| Formula | Case | Method | Remark | Activation barrier (from the adsorbed state) [eV] | Transition-state energy (relative to the separated reactants) [eV] | Reverse barrier (from the adsorbed products) [eV] | Overall barrier (largest rise from any state to a later one, desorption included) [eV] |
|---|---|---|---|---|---|---|---|
| chlorine-passivated Si(100)-2×1 surface with one chlorine atom on each dimer atom | etch step (*Si)2(*SiCl)Si• + PF5(g) → (*Si)2(*SiCl)SiF + PF4(g) (the dangling bond taking F from PF5), periodic slab with a lateral area of 1.18 nm² | HSE06-D3(BJ)//r²SCAN+rVV10 | this method missed its lab check on barriers; semilocal DFT tends to lower or remove radicals' barriers | 1.10 | 0.84 | 1.20 | 1.10 |